With DFT (PBEsol), we obtain for the SnTi2V(110) surface (P4/mmm) (slab thickness = 9.3 Å) a mean nearest-neighbor separation of 2.655 angstrom, a z_max − z_min of the slab's atomic positions of 7.712 angstrom and a minimum atomic pair distance r_min of 2.518 angstrom. With hybrid DFT (HSE06), we obtain for a neutral V_Cu center in a sheet of CuGeO3 (30-atom supercell) (remark: not the ground state) a calculated highest occupied to lowest unoccupied eigenvalue gap of 1.033 eV, a net spin magnetisation per cell of 3 Bohr magnetons and a max. atomic spin moment ms of 0.764 Bohr magnetons. With hybrid DFT (HSE06), we obtain for Ru8Sc2Ta5V (I4/mmm) a net magnetization of 0.16 μB/atom. With rVV10, we obtain for HfTe2Se (Pm) a N(E) within ~0.4 eV of EF of 0.285 states/eV per atom, a VRH shear modulus G of 15.93 GPa, a modulus of elasticity (Hill average) of 41.27 GPa, a maximum zone-centre vibrational frequency of the computational cell of 210.6 cm⁻¹, a mixing energy relative to HfTe3 and HfSe3 in the P-1 structure of 15.28 meV atom⁻¹ and a νH of 0.296. With DFT-LDA, we obtain for C2SbSiTi4 (P-6m2) a N(E) within ~0.4 eV of EF of 0.539 states/eV per atom. Calculations on the (110) surface of Fe2Al (I41/amd) (7.6 Å film) with hybrid DFT (HSE06) yield a net magnetization of 1.86 μB/atom. Calculations on a Ru_Fe center in CoFe (P-6m2) (1 of 18 replaced) with DFT (r2SCAN) yield a cell length a of 2.481 angstrom, a lattice constant c of 4.302 angstrom, a doped-site bond distance d_avg, averaged over the 12 nearest neighbours of 2.564 angstrom and a change in cell volume per atom of 0.857 %. Calculations on the (11-20) surface of LaPtPdIn (R3m) (6.9 Å film) with hybrid DFT (HSE06) (remark: doubtful: it includes the strain energy of another functional's geometry) yield a γ_surf of 1.10 J m-2. With DFT-LDA, we obtain for AgBS2 (C2/c) (remark: doubtful: it includes the strain energy of another functional's geometry) an enthalpy of formation of -0.33 eV atom⁻¹. With DFT (r2SCAN), we obtain for a film, in (101) orientation, of CaGe3 (approximately 13 Å thick) a N(E) within ~0.2 eV of EF of 0.379 states/eV per atom. With HISS, we obtain for a Si_Ga center in CGaV2 (P63/mmc) (1 of 8 replaced) a N(E) within ~0.4 eV of EF of 0.404 states/eV per atom. With M06-2X, we obtain for GaInLi2S4 (I-4) a calculated largest gap near EF of 6.084 eV and a calculated highest occupied to lowest unoccupied eigenvalue gap of 6.084 eV. Calculations on the Pt2RuSc3(10-10) surface (P-3m1) (slab thickness = 11.8 Å) with r2SCAN+SOC (remark: doubtful) yield a N(E) within ~0.2 eV of EF of 0.499 states/eV per atom. With DFT (r2SCAN), we obtain for AcAs2Li3 (C2/m) a VRH shear modulus G of 38.77 GPa, a modulus of elasticity (Hill average) of 92.68 GPa, a νH of 0.195, a polycrystalline P-wave velocity of 4.372 km s⁻¹, a polycrystalline transverse sound velocity of 2.690 km s⁻¹ and an elastic Debye temperature θD of 322.7 K. Calculations on the AlCuGe(110) surface (F-43m) (slab thickness = 4.1 Å) with hybrid DFT (HSE06) yield a N(E) within ~0.2 eV of EF of 0.187 states/eV per atom. With r2SCAN+SOC, we obtain for a Sb_Sn center (next to 3 Ge and 1 Sn) in ordered Sn0.375Ge0.375Si0.25 (Pm) (1 of 12 replaced) (remark: doubtful: it includes the strain energy of another functional's geometry) a ΔE_sub of 0.56 eV. With DFT-LDA, we obtain for the (100) surface of ScSnTe (P4/nmm) (10.1 Å film) a N(E) within ~0.2 eV of EF of 0.593 states/eV per atom. With hybrid DFT (HSE06), we obtain for a (001) film of Co5Ni2 (about 11 Å thick ({210} on the underlying cubic axes)) (remark: doubtful: the run may have ended in a false, metastable or unconverged electronic or spin state) a workfunction of 4.13 eV. With DD-PBE0, we obtain for a neutral Fr_Tl center in F5Fr4Tl (I4) (40-atom supercell) a calculated largest gap near EF of 7.491 eV and a calculated highest occupied to lowest unoccupied eigenvalue gap of 7.491 eV. With r2SCAN+SOC, we obtain for the Sb2Sr(110) surface (P21/m) (slab thickness = 6.4 Å) a VBM depth below vacuum of 4.26 eV. Calculations on Cs2Rb2Cd4Sb3As (I4mm) with DFT (r2SCAN) yield a polycrystalline transverse sound velocity of 1.408 km s⁻¹ and an elastic Debye temperature θD of 142.9 K. With DFT (PBEsol), we obtain for CsK3Mg2Pb2 (Pm) a N(E) within ~0.4 eV of EF of 0.476 states/eV per atom. Calculations on a Ta_Mo center (8-fold site) in CoMo3V4 (P4/mmm) (1 of 12 replaced) with DFT (PBEsol) yield a ΔE_sub of 0.25 eV. Calculations on a neutral Se vacancy (site 1 of 4) in Hf3Se4Te2 (P3m1) (36-atom cell) with r2SCAN+D3(BJ) yield an average outward breathing displacement of the defect's nearest neighbours of 0.014 angstrom and a maximum host-atom displacement of 0.030 angstrom.